DFT results

Ru (space group Fm-3m), Pt on Ru's site at the coherent twin boundary on (111) / DFT (r2SCAN) (remark: not checked against measurements; the reference site may not be converged) / segregation energy (on the site nearest the fault plane, negative if bound): 0.309 eV / segregation energy (on the lowest site near the fault, negative if bound): -0.030 eV
methylated amorphous SiO2 (a model of SiOCH), with 2.8 Si-CH3 and 1.4 OH per nm², reaction O-H* + Ta(NMe2)5 → O-Ta(NMe2)4* + HNMe2 (Ta(NMe2)5 = pentakis(dimethylamido)tantalum) at a full inhibitor layer of (dimethylamino)trimethylsilane (bound by SiMe3(NMe2) + H* → SiC3H9* + C2H7N; 0.7 per nm²), 1.45 nm² cell, gas at 10 Pa / transition-state theory on rev-vdW-DF2//r²SCAN+rVV10 (remark: not checked against measurements; one patch of a glass that a learned potential made; the slab may have a lower form; with estimated vibrations) / Arrhenius activation energy of the reaction from the adsorbed state (250 °C): 0.85 eV / log10 of the rate constant of the reaction from the adsorbed state in s⁻¹ (250 °C): 5.6 / log10 of the reverse rate constant in s⁻¹ (250 °C): 6.1 / log10 of the reaction probability per collision (250 °C): -8.5
bare RuAl(110), Br atom (bonded to 2 Ru of the surface; one of 2 alike) of reacted Br2 (split into 2 × Br (on Ru)), coverage 1.00 per nm² / RPBE ΔSCF on r²SCAN+rVV10 geometries (remark: not checked against measurements; other products may be lower) / core-level Br 3d5/2 binding-energy shift (relative to Br bonded to Br in gaseous Br2, after adding the adsorbate-free surface's work function): -3.72 eV
gaseous V(O)Me3⁻, doublet, anion of: trimethyloxovanadium / ωB97X-D3(BJ) / lowest Hirshfeld spin population on one methyl ligand: 0.02 / highest Hirshfeld spin population on one methyl ligand: 0.03